Computed values

* an extra Y atom in organosilicate glass (SiCOH) with CH2 as a quarter of its bridges, charge +1, Fermi level at mid-gap, mean over cells' lowest sites: DD-PBE0 on r2SCAN geometries (remark: not checked against measurements; the glass is a bond-switching model) solution energy (against a free Y atom) -4.72 eV
* orthorhombic rhodium monosilicide [Pnma, No. 62], Pd dopant on a Rh site, chemical-potential range limited by precipitation of the pure elements or by vacancies forming spontaneously, without other compounds as competing phases: optB86b-vdW on r2SCAN geometries (remark: not checked against measurements) solution energy (Rh-rich, Pd from bulk Pd) 0.43 eV, solution energy (Si-rich, Pd from bulk Pd) -1.14 eV
* interstitial Ir in amorphous Y2Si2O7, q = +3 e, Fermi level in mid-gap, arithmetic mean over the global-minimum sites of the cells: r2SCAN+rVV10 on r2SCAN geometries (remark: not checked against measurements; a learned potential made the glass; the glass settled further in some cells) solution energy (against bulk Ir) 4.73 eV, solution energy (against a free Ir atom) -2.85 eV
* cubic scandium trialuminide [Pm-3m, No. 221], K dopant on a Sc site: PBEsol on r2SCAN geometries (remark: not checked against measurements) solution energy (against bulk K and bulk Sc) 3.86 eV
* interstitial Ti atom in amorphous hydrogenated silicon carbonitride, a-SiCN:H, containing 21 at.% H, in the 0 charge state, mean over the most stable site of each cell: r2SCAN (remark: not checked against measurements; the glass is a bond-switching model; the guest binds to a flaw of the glass in some cells) solution energy (against bulk Ti) -2.52 eV, solution energy (against a free Ti atom) -7.16 eV
* hexagonal tungsten monocarbide [P-6m2, No. 187], V_W–Ar complex, Ar coordinated by 6 C and 7 W, vacancy formation energy included, Ar referenced to Ar gas and removed W to elemental W: PBEsol on rescaled r2SCAN geometries (remark: not checked against measurements) solution energy (without zero-point energy) 13.55 eV, solution energy (with zero-point energy from r2SCAN) 13.60 eV
* hexagonal tantalum diboride [P6/mmm, No. 191], Au dopant on a B site: optB86b-vdW on r2SCAN geometries (remark: not checked against measurements) solution energy (against bulk Au and bulk B) 4.18 eV
* LaAlO3 in non-crystalline form, one He atom, lowest-energy site in one cell, centered 2.5 Å from the nearest atom of the pristine glass, shortest contact He–O 2.53 Å: rev-vdW-DF2 on r2SCAN+rVV10 geometries (remark: not checked against measurements; a learned potential made the glass) solution energy (from the free gas, negative if bound) 0.27 eV